DFT (r2SCAN) run on Cu₇AgP₁₆ [P1] finished: K0 = 94 GPa